Compound & Space group & System & Functional & Remark & Result \\
\hline
hexagonal HfNi$_2$Sb(10$\bar{1}$0) surface & No. 194 & 7.3 Å thick & GGA-PBE & - & E$_{surf}$ 1.9 J/m2 \\
orthorhombic TaNbAsP(0 1 0) surface & No. 44 & 3.4 Å thick & GGA-PBE & doubtful: it includes the strain energy of another functional's geometry & E$_{surf}$ 1.8 J/m2 \\
MoSTe & Pm & Bi substituting for Te (site 2 of 4), 12.5% Bi & PBE+D3(BJ) & - & density of states N(E) averaged over approximately E$_F$ ± 0.4 eV 0.420 states/eV per atom \\
trigonal Zn4SSeTe2 & P3m1 & neutral sulfur antisite on the tellurium site (site 2 of 2), 32-site supercell & GGA-PBE & - & mean outward relaxation of the nearest neighbours around the defect -0.202 angstrom; maximum host-atom displacement 0.222 angstrom \\
α-Ta2C & P-3m1 & (11-20) surface, 4.6 Å film & GGA-PBE & - & density of states N(E) averaged over approximately E$_F$ ± 0.2 eV 0.778 states/eV per atom \\
InAlP2 & P-4m2 & neutral Cu interstitial, 32-atom cell, from the pure elements & SevenNet-0+D3(BJ) (machine-learned potential) & - & formation energy E$_f$ 1.0 eV \\
tetragonal Ge$_5$HfN$_8$ & No. 82 & - & r²SCAN & - & a 6.963 angstrom; c lattice constant 6.916 angstrom \\
wurtzite ZnO & P63mc & (10-10) surface, 11.4 Å film & GGA-PBEsol & doubtful: it includes the strain energy of another functional's geometry & E$_{surf}$ 0.9 J/m2 \\
BiTeCl & P63mc & sheet, 3 layers & SevenNet-l3i5+D3(BJ) (machine-learned potential) & - & cleavage energy 0.3 J/m2 \\
trigonal Sc$_5$GaN$_6$ & No. 164 & Ti-for-Sc substitution (site 3 of 3), on 1 of 20 sublattice sites & r2SCAN+D3(BJ) & - & computed largest eigenvalue gap in the neighborhood of the Fermi level 0.477 eV; computed occupied-unoccupied gap 0.000 eV \\
HfZrTi2Ge2Si6 & C2 & - & r²SCAN & - & mean nearest-neighbour (NN) distance of hafnium for a coordination number of 10 2.770 angstrom; mean nearest-neighbour (NN) distance of zirconium for a coordination number of 10 2.786 angstrom \\
Hg4SeTe3 & Pmm2 & - & GGA-PBEsol & - & volume per atom 33 A^3/atom \\
KGdOSe & R3m & (11-20) surface, 3.8 Å film & GGA-PBE & - & magnetization M 1.8 μ_B/atom \\
tetragonal Li$_2$Zn$_2$SbP & No. 115 & - & r²SCAN & - & Hill shear modulus 40.10 GPa; E$_{Hill}$ 96.83 GPa; formation energy referenced to the F$\bar{4}$3m phases of LiZnP and LiZnSb 42.74 meV/atom; polycrystalline Poisson's ratio ν (Hill average) 0.207; longitudinal wave velocity of the polycrystalline aggregate 4.913 km s⁻¹; transverse elastic wave velocity in the polycrystal 2.986 km s⁻¹ \\
cubic CsRbPtI$_6$ & No. 216 & - & LDA & - & formation energy referenced to the Fm$\bar{3}$m phases of Rb$_2$PtI$_6$ and Cs$_2$PtI$_6$ 0.526 meV/atom \\
trigonal PbSnSSe & No. 156 & - & GGA-PBEsol & - & E$_f$ -0.4 eV per atom \\